First-principles data

Calculations on Al8 Rh2 Zn1 [No. 12] with r2SCAN yield a unscreened plasma energy of free electrons of 4.58 eV, a least unscreened plasma energy over polarisations of 3.94 eV, a lowest plasmon of 17.74 eV, a sunlight absorbed by an opaque piece of 39 %, a daylight through a 10 nm film of 15 % and a width of hyperbolic range of 0.00 eV.
With r2SCAN+rVV10, we obtain for As2 Te1 Y3 [No. 164] a unscreened plasma energy of free electrons of 3.46 eV, a least unscreened plasma energy over polarisations of 2.15 eV, a lowest plasmon of 1.32 eV, an interband onset of 0.52 eV, a width of clear window above plasmon of 0.00 eV and a sunlight absorbed by an opaque piece of 63 %.